Compound  Symmetry  Case  Theory  Remark  E_f [eV]
B2 Fe1 Mn1  Amm2  neutral antisite manganese on the iron sublattice, 24-atom supercell, elemental reference states  r²SCAN  -  -0.4
Al3 N7 Sc4  C2/m  neutral aluminum vacancy (site 1 of 2), 42-atom supercell, elemental reference states  HSE06  doubtful: it includes the strain energy of another functional's geometry  9.4
NbW4S8Se2  Cm  neutral S vacancy (site 1 of 8), 30-atom cell, from the pure elements  optB88-vdW  doubtful: it includes the strain energy of another functional's geometry  3.4
Ca5 Ga2 In1  Fmmm  neutral antisite indium on the calcium sublattice (14-fold site), 32-atom supercell, elemental reference states  r²SCAN  -  -0.2
C2 Ti2 V1  C2/m  neutral vanadium vacancy, 30-atom supercell, elemental reference states  SG4  doubtful: it includes the strain energy of another functional's geometry  4.3
Ag8 Ba1 Te6  R3̄  neutral silver vacancy (7-fold site), 30-atom supercell, elemental reference states  r²SCAN  -  0.4
tantalum diarsenide  C2/m  neutral oxygen in an interstitial position, As-rich case, periodic cell with 36 atoms  PBEsol  -  -0.9
Al5 As3 B1 N3  P3m1  neutral aluminum vacancy (site 5 of 5), 48-atom supercell, elemental reference states  MACE-MPA-0 (machine-learned potential)  -  1.2
Pd1 Pt3 Si4 Zr2  P4̄m2  neutral zirconium self-interstitial, 40-atom supercell, elemental reference states  PET-OMat-S (machine-learned potential)  -  3.8
Sb1 Si2 Te3 Y6  P1̄  neutral antisite antimony on the silicon sublattice, 36-atom supercell, elemental reference states  r2SCAN+SOC  doubtful: it includes the strain energy of another functional's geometry  -0.9
C1 Ge7 Si8  Cm  neutral hydrogen in an interstitial position, 32-atom supercell, elemental reference states  PBEsol  -  1.1
HfZr2Zn3  P4/mmm  neutral Zr-on-Hf antisite, 24-atom cell, from the pure elements  PBEsol  -  -0.2
Al1 Co1 Ga4  I4/mcm  neutral gallium vacancy, 24-atom supercell, elemental reference states  r2SCAN+rVV10  -  0.7
ZrNi5As  P4/mmm  neutral Ni vacancy (12-fold site), 28-atom cell, from the pure elements  PET-OMat-S (machine-learned potential)  -  1.6
CuN3C3H4Cl  P-1  neutral Cu-on-C antisite (site 1 of 3), 24-atom cell, from the pure elements  rVV10  -  2.7
FrCdCl3  Pm-3m  neutral Cd interstitial, 40-atom cell, from the pure elements  PBEsol  doubtful  2.9
Nb2Ru7Al5  P2/m  neutral Nb-on-Al antisite (next to 6 Al and 8 Ru), 28-atom cell, from the pure elements  MACE-MPA-0 (machine-learned potential)  -  0.4
ordered Cd₀.₂Zn₀.₈S₀.₂Se₀.₈  I4̄m2  neutral sulfur self-interstitial, 30-atom supercell, elemental reference states  PET-OMat-S (machine-learned potential)  -  1.4
La1 P2 Rh2  P3₂21  neutral antisite phosphorus on the rhodium sublattice (site 2 of 2), 30-atom supercell, elemental reference states  r2SCAN+SOC  doubtful: it includes the strain energy of another functional's geometry  2.6
Al2 Cu8 Ni1 Ru1  P3m1  neutral antisite ruthenium on the copper sublattice (site 8 of 8), 36-atom supercell, elemental reference states  HSE06  doubtful: it includes the strain energy of another functional's geometry  -0.1
LaRhGe2  Cmcm  neutral La vacancy, 32-atom cell, from the pure elements  r²SCAN  -  4.9
MgRhSi2  Cmcm  neutral Rh-on-Si antisite, 32-atom cell, from the pure elements  PET-OMat-S (machine-learned potential)  -  0.0
Bi1 Sn4 Te5  R3̄m  neutral tin vacancy (site 1 of 2), 30-atom supercell, elemental reference states  SevenNet-0 (machine-learned potential)  -  0.2
In8P3As5  R3m  neutral O interstitial, 48-atom cell, from the pure elements  HSE06  doubtful: it includes the strain energy of another functional's geometry  -1.4